Calculated properties

r²SCAN + T-matrix run on wurtzite InN (space group P6₃mc, hexagonal), substitutional hydrogen impurity at the nitrogen site (H(N)), net charge +2 e (remark: not checked against measurements; the defect's scattering is probably a little low; a charged defect's resonance can depend on the cell's size; rough, as an atom is too loosely held to be harmonic) finished: lowest frequency of resonant phonon scattering, identified from phase shifts, sharp or broad = 1.5 THz
optB88-vdW//rev-vdW-DF2 run on MoOF₄* dissociation to MoOF₃* + F* on CH₃/Mo(110) with 7.1 CH₃ species/nm², slab cell with a surface area of 1.12 nm² (remark: the same calculation in rev-vdW-DF2 missed its lab check on clean surfaces' barriers; the barrier may be too high, as the path starts above the reactants' lowest state; the layer rearranges into a higher form than its reference, and a lower one may exist; any barrier to entering the layer is left out) finished: apparent activation energy relative to the gas-phase reactant = -1.51 eV
r²SCAN+rVV10 run on single Co adatom on clean InP(110) (remark: this method missed its lab check on barriers; the adatom is only metastable, as it can enter the surface; the adatom is metastable, as it's lower once it enters or rearranges the surface; it may sink or react before it hops; it lies within the top layers, so is no ordinary adatom; assumes that the spin changes freely along the path) finished: hopping diffusion barrier E_hop along the lowest-barrier direction = 0.323 eV, adatom migration barrier for hopping in the second most favourable direction = 1.076 eV
r²SCAN+rVV10//rev-vdW-DF2 run on Al(CH₃)₃Cl adsorbed on the Al-terminated Ni₂Al₃(101̄1) surface (remark: the same calculation in rev-vdW-DF2 missed its lab check; some starts fell apart, so it may be short-lived) finished: energy of formation from Al(s), CH₄(g), HCl(g) and H₂(g) = -0.98 eV
DFT (r2SCAN) run on amorphous InGaZnO_x (In/Ga/Zn molar ratio 3/1/2), In atom (bonded to 6 O; to 5 O without the defect; 2.98 Å from the defect) at an O vacancy (charge +2; the missing O was bonded to 2 In and 1 Zn; nearest metals Zn at 2.2 Å, In at 2.3 Å, In at 2.4 Å, Zn at 2.7 Å and In at 3.0 Å) (remark: such values missed their lab check, which had only other elements; a learned potential made the glass; includes a lasting rearrangement of the glass) finished: C_Q (e²qQ/h) of ¹¹⁵In = 110 MHz, asymmetry parameter η of the electric field gradient tensor = 0.39
rev-vdW-DF2 run on interstitial N atom beneath the Rh(100) surface, 3 N adatoms per cell (5.2 nm⁻²), the most weakly bound one moved to its preferred subsurface site no deeper than 2.15 Å while the rest remain adsorbed finished: frequency ν of the softest of the three localized N modes with the host held fixed = 500 1/cm, N vib. freq. (fixed host, 2nd highest of 3 modes) = 591 1/cm, highest of three vibrational eigenfrequencies with only the N atom free to move = 685 1/cm
rev-vdW-DF2 run on bare ZnO(101̄0) in the wurtzite structure, ordered monolayer of the phosphonic acid C10H6F17O3P (R-PO(OH)2 → RPO3H* + H*, R = 1H,1H,2H,2H-perfluorodecyl, H* on a surface anion), 2-molecule cell, 2.39 molecules/nm² (remark: this kind of calculation missed its lab check) finished: z_max(molecules) − z_max(uncoated surface), excluding H atoms = 11.7 Å
transition-state theory with Eckart tunneling on PBE0-D3(BJ)//ωB97X-D3(BJ) run on the gas-phase abstraction Rh(MeCp)(chd) + F → Rh(cyclo[CH2CHCHCHCHCH])(MeCp) + HF, chd: 1,3-cyclohexadiene (remark: not checked against measurements; in ωB97M-V at 300 °C it's limited by collisions, so only an upper bound; overstated, as the saddle lies below the reactants) finished: log10 of the bimolecular rate constant in cm³/(molecule·s) at 100 °C (high-pressure limit) = -9.3, log10 of the bimolecular rate constant in cm³/(molecule·s) at 200 °C (high-pressure limit) = -9.2, log10 of the bimolecular rate constant in cm³/(molecule·s) at 300 °C (high-pressure limit) = -9.2, log10 of the bimolecular rate constant in cm³/(molecule·s) at 400 °C (high-pressure limit) = -9.2